{"compound": "Fe₂TcIn", "space_group": "P4/nmm", "method": "r2SCAN", "remark": "the magnetic order is undecided", "maximum local moment m_max [Bohr magnetons]": 2.78, "magnetization [T]": 0.91, "absolute spin polarisation at the Fermi level [%]": 2, "energy by which FM order is favored over the best competing order [meV per magnetic atom]": 3}
{"compound": "MnRh5Al2", "space_group": "P4/mmm", "method": "r2SCAN", "maximum local moment m_max [Bohr magnetons]": 3.94, "magnetization [T]": 0.00, "absolute spin polarisation at the Fermi level [%]": 0.00, "energy by which FM order is favored over the best competing order [meV per magnetic atom]": -13}